cubic GaAs, complex formed by silicon incorporated on the arsenic sublattice and silicon incorporated on the arsenic sublattice (SiAs–SiAs), charge -1, spin 1/2, about C2v symmetry, nucleus: As with 4 Ga at 2.44 to 2.48 Å, 4.01 Å from the atom with the most spin, mean of 4 alike by DFT-HSE06 (remark: probably depends on the cell's size; the isotropic part lacks core polarization; in a test radical the isotropic part was over 25% off the all-electron value) -> isotropic ⁷⁵As hyperfine coupling a 3.50 MHz, axial ⁷⁵As hyperfine coupling b (A∥ = a + 2b) 6.43 MHz